First-principles data

SevenNet-l3i5 (machine-learned potential) gives Hg₅SSeTe₃ [R3m, rhombohedral] (-2% uniaxial strain along [0001]) a lowest zone-centre optic mode frequency (negative when imaginary) of 12.04 1/cm.

r²SCAN+D3(BJ) predicts that SiH₃I [Pmn2₁, orthorhombic] (on the lattice of SiH3Br) has a calculated lowest direct bandgap of 3.723 eV.